ωB97M-V//ωB97X-D3(BJ) run on the gas-phase dissociative ionization e⁻ + SnCl(OMe) → Sn(OMe) + Cl⁺ + 2 e⁻ (remark: not checked against measurements) finished: thermochemical threshold E_th(0 K) = 17.17 eV
B2GP-PLYP-D3(BJ)//ωB97X-D3(BJ) run on gas-phase electron-impact dissociative ionization e + MoBr(CO) → Mo(CO)⁺ + Br + 2e (remark: not checked against measurements) finished: thermochemical threshold E_th(0 K) = 10.54 eV
PBE0-D3(BJ)//ωB97X-D3(BJ) run on the gas-phase ion-pair formation e⁻ + 1,3-C4F6 → C2F3⁺ + C2F3⁻ + e⁻, parent molecule: hexafluoro-1,3-butadiene (remark: not checked against measurements; a ground state's spin is unsure) finished: thermochemical threshold E_th(0 K) = 13.03 eV
r2SCAN-D4//ωB97X-D3(BJ) run on gas-phase ion-pair formation e⁻ + AlMe(CF3) → AlMe⁺ + CF3⁻ + e⁻ (remark: not checked against measurements) finished: thermochemical threshold E_th(0 K) = 8.02 eV
r2SCAN-D4//ωB97X-D3(BJ) run on dissociative electron ionisation of an isolated NBr molecule into N⁺, neutral Br and 2 outgoing electrons (remark: not checked against measurements) finished: thermochemical threshold E_th(0 K) = 17.22 eV
ωB97M-V//ωB97X-D3(BJ) run on gas-phase dissociative electron attachment e⁻ + Si(OMe)4 → Si(OMe)3⁻ + OCH3 (remark: not checked against measurements) finished: thermochemical threshold E_th(0 K) = 3.82 eV
r2SCAN-D4//ωB97X-D3(BJ) run on formation of the AlH2(C2H4)⁺/H⁻ ion pair in electron collisions with free AlH3(C2H4) molecules (remark: not checked against measurements) finished: thermochemical threshold E_th(0 K) = 8.96 eV
ωB97M-V//ωB97X-D3(BJ) run on gas-phase ion-pair formation e⁻ + ZnCpMe → ZnCp⁺ + CH3⁻ + e⁻ (remark: not checked against measurements) finished: thermochemical threshold E_th(0 K) = 10.50 eV
CCSD(T)//ωB97X-D3(BJ) run on reaction Mo(OH)3(g) + e⁻ → Mo(OH)2⁻(g) + OH(g) (remark: not checked against measurements) finished: thermochemical threshold E_th(0 K) = 3.59 eV
CCSD(T)//ωB97X-D3(BJ) run on gas-phase dissociative ionization e⁻ + InH2(NHMe) → InH2⁺ + NHMe + 2 e⁻ (remark: not checked against measurements) finished: thermochemical threshold E_th(0 K) = 9.71 eV
PBE0-D3(BJ)//ωB97X-D3(BJ) run on gas-phase dissociative electron attachment e⁻ + IrMeCl → IrMe + Cl⁻ (remark: not checked against measurements; a ground state's spin is unsure) finished: thermochemical threshold E_th(0 K) = -0.11 eV
r2SCAN-D4//ωB97X-D3(BJ) run on the gas-phase dissociative ionization e⁻ + As(OEt)2 → As(OEt) + OEt⁺ (rearranged) + 2 e⁻ (remark: not checked against measurements) finished: thermochemical threshold E_th(0 K) = 9.28 eV
r2SCAN-D4//ωB97X-D3(BJ) run on reaction MoH(CO)3(g) + e⁻ → MoH(CO)2⁻(g) + CO(g) (remark: not checked against measurements; a ground state's spin is unsure) finished: thermochemical threshold E_th(0 K) = 0.11 eV
ωB97M-V//ωB97X-D3(BJ) run on gas-phase electron-impact dissociative ionization SbF2Br + e⁻ → F⁺ + SbFBr + 2e⁻ (remark: not checked against measurements) finished: thermochemical threshold E_th(0 K) = 22.14 eV
PBE0-D3(BJ)//ωB97X-D3(BJ) run on gas-phase DI process e⁻ + ZrCl3(NSi2H6) → 2e⁻ + ZrCl3⁺ + NSi2H6 (remark: not checked against measurements) finished: thermochemical threshold E_th(0 K) = 12.35 eV
r2SCAN-D4//ωB97X-D3(BJ) run on the gas-phase dissociative electron attachment e⁻ + SiHMeCl → SiHMe⁻ + Cl (remark: not checked against measurements) finished: thermochemical threshold E_th(0 K) = 3.13 eV